Computed values

monoclinic Ti2HgI2Br2 [C2/m]; hybrid DFT (HSE06) (remark: doubtful: it includes the strain energy of another functional's geometry); ΔE_mix vs. C2/m Ti2HgBr4 and C2/m Ti2HgI4 6.021 meV/atom